Q: What does r2SCAN+rVV10 give for ordered Cs0.25Rb0.75Cl in R-3m, no. 166?
A: The density is 3.59 g/cm³, the energy above competing phases is 8 meV/atom and the cohesive energy is 3.35 eV/atom.

Task: estimate the DFT-r2SCAN result for Fe2 P2 Sr1 in I4/mmm, no. 139.
Answer: energy of formation -0.79 eV/atom